DFT results

| compound | symmetry | functional | result |
|---|---|---|---|
| monoclinic Sn2Sr3As4 | P21/c | r2SCAN + spin-orbit coupling | valence-band spin-splitting energy 0.00 meV; coefficient α of the SOC-induced valence-band spin splitting 0.00 eV Å; spin-orbit-induced spin splitting in the conduction band 0.00 meV; spin-splitting strength α in the conduction band 0.00 eV Å |
| monoclinic C11H10N2O2 | Cc | r2SCAN+rVV10 | hole band mass in a direction inclined at 12° to [100] 8.0 m0; effective hole mass parallel to b 14 m0; hole effective mass mh* at 12° from the (001) normal 41 m0 |
| monoclinic C14H16N6O2 | Cc | r2SCAN+rVV10 | n(C 2p) per atom summed over filled states 2.7; C 2p-band center vs. VBM (occupied states) -4.83 eV; n(H 1s) per atom summed over filled states 0.6; H 1s-band center vs. VBM (occupied states) -5.38 eV; n(O 2p) per atom summed over filled states 4.5; O 2p-band center vs. VBM (occupied states) -3.98 eV |
| cubic GaAgCaSr | F-43m | r2SCAN | average net Bader charge per Sr atom 1.28 e; average net Bader charge per Ca atom 1.33 e; average net Bader charge per Ag atom -1.20 e; average net Bader charge per Ga atom -1.41 e |